Computed values

crystal  symmetry  case  theory  remark  formation energy E_f [eV]
Nb2CN  P-6m2  neutral C vacancy (site 2 of 2), 48-atom cell, from the pure elements  r2SCAN+SOC  doubtful: it includes the strain energy of another functional's geometry  0.76
CdHgTe2  P21/c  neutral Te vacancy (site 2 of 2), 32-atom cell, from the pure elements  HSE06+D3(BJ)  doubtful: it includes the strain energy of another functional's geometry  1.94
In3GeO6  Cmc21  neutral vacancy on the O sublattice (site 1 of 4), 40-atom cell, from the pure elements  PBEsol  -  2.90
YRuRh2C  P4/mmm  neutral vacancy on the Rh sublattice, 30-atom cell, from the pure elements  PBEsol  -  1.21
AlH3  Cmcm  neutral H vacancy (site 2 of 4), 72-atom cell, Al-rich  PET-OMat-S (machine-learned potential)  -  0.88
AgCuHgGeSe4  I-4  neutral Ag-on-Ge antisite defect, 32-atom cell, from the pure elements  r2SCAN  -  1.70
Zr3Au2In  P4/mmm  neutral vacancy on the In sublattice, 24-atom cell, from the pure elements  MS-B86bl  doubtful: it includes the strain energy of another functional's geometry  2.90
Tl2Cr2PbO8  R-3m  neutral vacancy on the Cr sublattice, 26-atom cell, from the pure elements  HSE06  doubtful: it includes the strain energy of another functional's geometry  9.60
Y6Zn5Al  Cmmm  neutral vacancy on the Zn sublattice (site 3 of 3), 36-atom cell, from the pure elements  PET-OMAD-S (machine-learned potential)  -  1.30
Y4Bi3  I-43d  neutral interstitial Y, 28-atom cell, Y-rich  PBEsol  -  2.97
PbSn2S2Se  P21  neutral Pb-on-Se antisite, 24-atom cell, from the pure elements  rev-vdW-DF2  doubtful: it includes the strain energy of another functional's geometry  2.92
Mg2CuInSe4  Cm  neutral In vacancy, 32-atom cell, from the pure elements  r2SCAN+D3(BJ)-ATM  -  3.32
Au5Ag  Amm2  neutral H interstitial defect, 36-atom cell, Ag-rich  LDA  doubtful: it includes the strain energy of another functional's geometry  0.12
Ti2Ga  I4/mmm  neutral Ga-on-Ti antisite defect, 27-atom cell, Ga-rich  PBEsol  -  -0.68
Ba2AgZn3Sn4  P-4m2  neutral vacancy on the Sn sublattice (site 3 of 3), 30-atom cell, from the pure elements  GAM  doubtful: it includes the strain energy of another functional's geometry  0.50
ZrMoN2  P31m  neutral Zr-on-Mo antisite defect (6-fold site), 36-atom cell, from the pure elements  PET-OMat-S (machine-learned potential)  -  -2.54
CaLa2CSn  P4/mmm  neutral Sn vacancy, 30-atom cell, from the pure elements  PET-OMAD-S (machine-learned potential)  -  3.01
CaGe3S4  Pm  neutral Ca vacancy, 32-atom cell, from the pure elements  MACE-MPA-0 (machine-learned potential)  doubtful: it includes the strain energy of another functional's geometry  4.06
In4GaAlP6  P3m1  neutral vacancy on the In sublattice (site 1 of 4), 48-atom cell, from the pure elements  LAK  doubtful: it includes the strain energy of another functional's geometry  4.72
WCr4  I4/m  neutral W-on-Cr antisite defect, 25-atom cell, W-rich  r2SCAN-L  doubtful: it includes the strain energy of another functional's geometry  0.47
Zr2Ge  P31m  neutral vacancy on the Zr sublattice (11-fold site), 27-atom cell, Ge-rich  r2SCAN  -  2.40
Mg8SiGe3  Pm-3m  neutral Ge interstitial, 24-atom cell, from the pure elements  LDA  doubtful: it includes the strain energy of another functional's geometry  1.35
Mg2Zn4Se3Te3  Cm  neutral Te-on-Se antisite (site 3 of 3), 36-atom cell, from the pure elements  r2SCAN+D4  -  0.63
ordered ZnS0.25Se0.75  P3m1  neutral vacancy on the Se sublattice (site 3 of 3), 32-atom cell, from the pure elements  MS0  doubtful: it includes the strain energy of another functional's geometry  3.81
PbSnO3  C2/c  neutral Pb-on-Sn antisite defect (site 1 of 2), 40-atom cell, from the pure elements  MACE-MPA-0 (machine-learned potential)  -  2.46
In4Ga2N5As  P1  neutral vacancy on the N sublattice (site 4 of 5), 24-atom cell, from the pure elements  rev-vdW-DF2  doubtful: it includes the strain energy of another functional's geometry  0.59
Ba3AuGa  Fmmm  neutral vacancy on the Ga sublattice, 30-atom cell, from the pure elements  rev-vdW-DF2  -  1.70
PtIn6  P4/mmm  neutral vacancy on the Pt sublattice, 28-atom cell, Pt-rich  HSE06  doubtful: it includes the strain energy of another functional's geometry  1.64
YScAgIn  F-43m  neutral In-on-Ag antisite defect, 32-atom cell, from the pure elements  PET-OMAD-S (machine-learned potential)  -  -0.33
NiCdF6  R-3  neutral interstitial Ni, 32-atom cell, from the pure elements  HSE06  doubtful: it includes the strain energy of another functional's geometry  -4.98
Ba4LaSn3O12  Im-3m  neutral vacancy on the O sublattice (next to 1 Sn), 40-atom cell, from the pure elements  BEEF-vdW  doubtful: it includes the strain energy of another functional's geometry  0.41
FeCo3B4  Pm  neutral vacancy on the Fe sublattice, 32-atom cell, from the pure elements  PET-OMat-S (machine-learned potential)  -  1.58